DFT results

With RPBE on rescaled rev-vdW-DF2 geometries, we obtain for outward B diffusion at stepped Rh(211) (1.4 B atoms/nm², from the lowest-energy site at a depth of 2.15–4.3 Å to the lowest-energy site within 2.15 Å below the surface) (remark: not checked against measurements) an overall energy barrier without zero-point correction of 1.79 eV.

With HSE06-D3(BJ)//r2SCAN+rVV10, we obtain for the ligand transfer F* + Ga(CH3)3 → CH3* + GaF(CH3)2, which hands CH3 to a top Zr atom (originally bonded to 6 F) on (-111) surface of β-ZrF$_{4}$ (1.80 nm² surface cell) (remark: r2SCAN+rVV10 missed its lab check on barriers; a higher saddle may lie on the way; a lower path may exist; a more strongly bound state lies off this path) a largest cumulative energy rise from any state to a later one on the reaction and desorption pathway of 1.75 eV.

With HSE06-D3(BJ)//r2SCAN+rVV10, we obtain for the ligand transfer F* + SiCl(CH3)3 → Cl* + SiF(CH3)3, which hands Cl to a top Hf atom (originally bonded to 6 F) on (100) surface of HfF$_{4}$ (1.52 nm² surface cell) (remark: r2SCAN+rVV10 missed its lab check on barriers; a more strongly bound state lies off this path) a largest cumulative energy rise from any state to a later one on the reaction and desorption pathway of 1.00 eV.

Calculations on the ligand transfer Cl* + HI → I* + HCl, which hands I to a top Hf atom (originally bonded to 4 O and 3 Cl) on chlorinated monoclinic HfO2(-111), with 9.2 Cl per nm² (1.31 nm² cell) with RPBE//r2SCAN+rVV10 (remark: r2SCAN+rVV10 missed its lab check on barriers; a lower path may exist; includes the strain of a crowded layer; the product has a lower form; the saddle may be that of another motion) yield a largest cumulative energy rise from any state to a later one on the reaction and desorption pathway of 1.73 eV.

Calculations on the reaction O-SiH3* + OH → O-SiH2* + H2O (hydrogen abstraction by a radical; following O-H* + SiH3(NiPr2) → O-SiH3* + HNiPr2; the grafted Si is bonded to one O of the surface) on α-cristobalite SiO$_{2}$(101) with a single-silanol surface concentration of 4.9 × 10¹⁴ cm⁻² (1.63 nm² supercell) with HSE06-D3(BJ)//r2SCAN+rVV10 (remark: not checked against measurements; no saddle was found) yield an overall barrier E$_{b}$ (biggest climb from any state to a downstream state, up to and including desorption) of 0.61 eV.

Calculations on inward migration of N at Si-terminated MnP-type RhSi(011) (lattice setting b < a < c, most weakly held atom of the N overlayer at 5.1 × 10¹⁴ atoms/cm² (4 per cell), the remaining atoms left on the surface, initial state the most stable surface site, final state the most stable site at depth ≤ 2.15 Å) with RPBE on rescaled rev-vdW-DF2 geometries (remark: not checked against measurements; metastable, as a structure with another adatom moved lies lower; the saddle leads to a state with another adatom moved) yield an overall energy barrier without zero-point correction of 1.66 eV.

With HSE06-D3(BJ)//r2SCAN+rVV10, we obtain for the etch step *Al + *OH + HCl(g) + H2O(g) → *Al-Cl + H2O(g) + H2O(g) (HCl turning OH into H2O, with H2O as the proton's relay) on α-Al$_{2}$O$_{3}$(1-102) hydroxylated to 4.1 terminal OH and 4.1 bridging OH per nm² (1.22 nm² surface cell) (remark: not checked against measurements; a better way to the gas may need less; no saddle was found; the barrier from the intact adsorbed state is unknown; the path is probably at a poor site) a max(E$_{later}$ − E$_{earlier}$) over all pairs of states on the reaction pathway, desorption included of 2.15 eV.

With BEEF-vdW on rescaled rev-vdW-DF2 geometries, we obtain for inward diffusion of F at the Cu(100) surface (the most weakly bound atom of an adsorbed layer of 10.2 F atoms/nm² (6 per cell), with the others left on the surface, from its most stable site on the surface to that 2.15 to 4.3 Å deep) (remark: not checked against measurements; a lower route may have been missed; the saddle leads to a state with another adatom moved) an overall energy barrier without zero-point correction of 2.26 eV.

Calculations on N diffusion into the Al-terminated NiAl(100) surface (N coverage 4.5 nm⁻² (3 per cell), least strongly bound atom, lowest-energy adsorption site → lowest-energy subsurface site (depth ≤ 2.15 Å), others stay on the surface) with RPBE on rescaled rev-vdW-DF2 geometries (remark: not checked against measurements) yield an overall energy barrier without zero-point correction of 1.89 eV.

With HSE06-D3(BJ)//r2SCAN+rVV10, we obtain for the etch step *Zn + *OH + HBr(g) → *Zn-Br + H2O(g) (HBr turning OH into H2O) on hydroxylated wurtzite ZnO(10-10), with 3.0 terminal OH, 3.0 bridging OH and 3.0 H2O per nm² (1.34 nm² cell) (remark: not checked against measurements; no saddle was found) a max(E$_{later}$ − E$_{earlier}$) over all pairs of states on the reaction pathway, desorption included of 0.47 eV.

With RPBE//r2SCAN+rVV10, we obtain for the reaction O-H* + SnBr4 → O-SnBr3* + HBr (first ligand exchange) on hydroxylated β-Ga2O3(010), with 5.8 terminal OH and 5.8 bridging OH per nm² (1.37 nm² cell) (remark: r2SCAN+rVV10 missed its lab check on barriers; a higher saddle may lie on the way; a lower path may exist; the path ends above the lowest product, and the step's own rise may be far lower) a max(E$_{j}$ − E$_{i}$) over all states i and later states j of the reaction path, including the desorbed state of 1.66 eV.

Calculations on N penetration into Ti(0001) (nitrogen at 1.9 atoms per nm², moving from its lowest energy minimum at depths up to 2.15 Å to its lowest at depths of 2.15 to 4.3 Å) with RPBE on rescaled rev-vdW-DF2 geometries (remark: the same calculation in rev-vdW-DF2 missed its lab check; magnetic, but relaxed without spin) yield an overall energy barrier without zero-point correction of 1.75 eV.